Within DFT-HSE06, the (100) CuIn5S8 thiospinel surface (terminated by half a layer of Cu over 2 S, from the bulk band edges) is found to have an ionization energy of 6.15 eV. CsBi2CuCl8 in P-1 was studied in r²SCAN+rVV10, where its volume equals 30.6 Å^3/atom. Substitutional Si adjacent to substitutional Si (Si_Ge–Si_Ge) in Ge was studied in DFT-HSE06, where its total magnetic moment in charge state 0 equals 0 Bohr magnetons. Within r²SCAN+rVV10 with HSE06 band edges, N on O's site in o'-P2O5 in Pnma (site 4c at 0.23 0.25 0.01) (remark: further charges may be stable) is found to have a zero-phonon line for electron capture in charge state 0 of 5.13 eV, a dFC (electron capture, initial charge state 0) of 1.22 eV, an average phonon energy for electron capture in charge state 0 of 99 meV, a Huang–Rhys factor S (lower bound, electron capture, q = 0) of 12.3, a classical CC-diagram barrier to nonradiative electron trapping by a defect of charge 0 of 3.12 eV and a photoluminescence peak energy for radiative recombination of a conduction-band electron with the defect in charge state 0 of 3.91 eV.